a free-standing (001) film of 6 cation layers cut from monoclinic (P21/c) Hf0.5Zr0.5O2, Hf and Zr in alternate planes, with 2 HF taken up on each face per 27 Å² cell / one-shot HSE06 on r²SCAN+rVV10 orbitals and geometries (remark: not checked against measurements; sensitive to the arrangement of H; the k-mesh can miss a band edge) / electron affinity (E$_{vac}$ − E$_{C}$), lower-E$_{vac}$ surface: 2.67 eV
slab model of the orthorhombic Pca21 HfO$_{2}$ (111) surface (free-standing, 5 cation layers), polar axis ∥ c, double-sided HCl adsorption at 3 per 45 Å² per face / one-shot HSE06 on r²SCAN+rVV10 orbitals and geometries (remark: not checked against measurements; sensitive to the arrangement of H; the k-mesh can miss a band edge) / E$_{vac}$ − E$_{CBM}$(bulk) at the positive polar face: 1.42 eV